Formula; Space group; Case; Method; Remark; net spin moment [μB/atom]
tetragonal Ni2AuCuCo; P4mm; -1.6% biaxial strain in the (001) plane; DFT (PBEsol); -; 0.5
tetragonal AlCrLa2O6; P4/mmm; on the lattice of Ac2CrAlO6; AM05; -; 0.3
orthorhombic MnAg2BaTe4; I222; -; MS1; -; 0.4
trigonal In3Fe2; P-3m1; -1% biaxial strain in the (0001) plane; PBEsol+SOC; -; 0.8
ErPtO2; R-3m; on the lattice of ErNiO2; PBEsol+SOC; -; 0.8
monoclinic Ni4Co3Hf2; C2/m; -2.4% biaxial strain in the (010) plane; r2SCAN meta-GGA; -; 0.5
Nb4V4Ru4Al3Ga; P-43m; -; r2SCAN meta-GGA; -; 0.7
orthorhombic Os2FeZrB2; Cmmm; spins up-up-down; r2SCAN meta-GGA; -; 0.1
cubic IrTi3; Fm-3m; -; HSE06 hybrid DFT; not the ground state; 0.8
tetragonal Ce2Se2BrCl; P-4m2; +2% uniaxial strain along [001], other dimensions held; PBEsol+SOC; -; 0.3
trigonal CrCoCu2O4; P-3m1; spins parallel; HSE06 hybrid DFT; -; 0.4
cubic NbCo; Pm-3m; on the lattice of CoV; DFT-LDA; -; 0.0
orthorhombic Ni6PdFe5; Cmmm; -1.5% uniaxial strain along [100]; DFT (PBEsol); -; 1.4
tetragonal SnVO4; I4_1md; spins up-up-down-down; PBEsol+U; -; 0.0
trigonal In5Au3Ag3Co; P3m1; -; DFT (PBEsol); -; 0.1
CrIBr2; C2; spins alternating (100) planes; r²SCAN+rVV10; -; 0.0
paramontroseite VO2; Pnma; -2.4% biaxial strain in the (010) plane, other dimensions held; r2SCAN meta-GGA; -; 0.3
trigonal Re2MnO8; P-3m1; +1.5% biaxial strain in the (0001) plane; HSE06 hybrid DFT; not the ground state; 0.5
tetragonal Fe4MnV5; P4/mmm; -1.5% biaxial strain in the (001) plane; PBEsol+SOC; -; 0.3
tetragonal FeSr2AsO6; I4/m; spins ferromagnetic; r2SCAN meta-GGA; -; 0.5
Sr3LaRuZnO8; Amm2; -; TM; -; 0.2
monoclinic PtCoBr6; C2/m; spins alternating (001) planes; B1WC; -; 0.0
CdMnO3; I4/mcm; -; DFT (PBEsol); not the ground state; 0.6
monoclinic Ni3Pt4Co2Fe3; P2/m; -; EV93; -; 1.3